Task: estimate the WC result for the (0001) surface of hcp Y (space group P63/mmc) (8.4 Å film) (remark: doubtful: it includes the strain energy of another functional's geometry).
Answer: surface energy 1.08 J/m²